DFT results

clean Co(0001), surface Co atom (bonded to H and 9 Co, and to C of the adsorbate; 0.1 Å above the adsorbate-free surface's top heavy atom) beside reacted RuCp2 (split into C10H9Ru (on Co) and H (on Co)), coverage 1.19 × 10¹⁴ cm⁻²; RPBE ΔSCF on r²SCAN+rVV10 geometries (remark: its lab check passed, but had no case like this; its calibration, in a metal, may not carry over; other products may be lower; about the mean of a spin-split line); cobalt 2p3/2 electron binding energy below the Fermi level after calibration against a single experimental peak 778.09 eV
bare CoSi₂(111) slab whose topmost trilayer is Si–Co–Si, surface Co atom (bonded to 7 Si, and to Co of the adsorbate; 0.7 Å below the adsorbate-free surface's top heavy atom) beside reacted Co(CO)3(NO) (split into C2CoNO3 (on Co and Si) and CO (on Co)), coverage 0.91 × 10¹⁴ cm⁻²; PBEsol ΔSCF on r²SCAN+rVV10 geometries (remark: its lab check passed, but had no case like this; its calibration, in a metal, may not carry over; other products may be lower); cobalt 2p3/2 electron binding energy below the Fermi level after calibration against a single experimental peak 778.37 eV